[DFT-PBEsol] Rb2ThPbS4 [P2/m, No. 10], neutral lead on the thorium site (Pb_Th), 32-atom cell (remark: doubtful: the moment doesn't fit the electron count, so bands are partly filled on this k-mesh): calculated largest energy gap near the Fermi level = 2.161 eV, calculated energy gap between occupied and unoccupied states = 0.000 eV